Computed values

At the DFT-r2SCAN level, Ag<sub>3</sub>LiSr<sub>4</sub> [#25] shows an interband ε2 (3 eV) of 2.7 and an interband ε2 (5 eV) of 2.2.